Relaxed structures from a DFT study of cleavage through a sheet of As on Ru sites in the (0001) plane of Ru (P63/mmc); 3.95 As per nm² or 1 per 4 primitive cells of the plane, neutral cell, cut between atomic planes 2.13 Å apart

They can include metastable forms, forms that only their symmetry keeps from distorting, and reference structures, such as a clean host or a free molecule. Many lattices were held, and may come from another functional. Learned potentials proposed many of the starting structures, and made any amorphous part.

A slab (1 As and 31 Ru atoms), relaxed in r2SCAN with the first 8 atoms held:
32
Lattice="5.4084 0 0 2.7042 4.6838 0 0 0 27.4" pbc="T T F"
Ru 1.352 0.78 12.641
Ru 4.057 0.78 12.641
Ru 2.704 3.122 12.641
Ru 5.409 3.122 12.641
Ru 2.704 1.561 14.771
Ru 5.409 1.561 14.771
Ru 4.057 3.903 14.771
Ru 6.761 3.903 14.771
Ru 2.701 1.562 6.335
Ru 5.411 1.564 6.335
Ru 4.057 3.903 6.339
Ru 6.762 3.899 6.335
Ru 1.353 0.78 8.374
Ru 4.057 0.78 8.385
Ru 2.705 3.123 8.374
Ru 5.408 3.122 8.374
Ru 2.702 1.561 10.514
Ru 5.41 1.563 10.514
Ru 4.057 3.903 10.516
Ru 6.762 3.901 10.514
Ru 1.362 0.773 16.888
Ru 4.057 0.78 16.886
Ru 2.706 3.134 16.888
Ru 5.398 3.118 16.888
Ru 5.412 1.529 19.008
Ru 2.73 1.58 19.008
Ru 4.057 3.903 19.019
Ru 6.732 3.915 19.008
Ru 1.504 0.788 21.089
Ru 5.339 2.987 21.089
Ru 2.622 3.249 21.089
As 4.057 0.78 21.219

A periodic cell of the crystal with a sheet of the guest (Ru31As), relaxed in r2SCAN:
{"group": "P-6m2", "cell": {"a": 5.408, "c": 17.019}, "sites": [["As", "1c", "1/3", "2/3", 0], ["Ru", "1d", "1/3", "2/3", 0.5], ["Ru", "2g", 0, 0, 0.1259], ["Ru", "2g", 0, 0, 0.3747], ["Ru", "2h", "1/3", "2/3", 0.25], ["Ru", "3j", 0.3274, 0.1637, 0], ["Ru", "3k", 0.3329, 0.1665, 0.5], ["Ru", "6n", 0.0005, 0.5003, 0.3753], ["Ru", "6n", 0.3317, 0.1659, 0.2507], ["Ru", "6n", 0.5002, 0.0004, 0.1267]]}
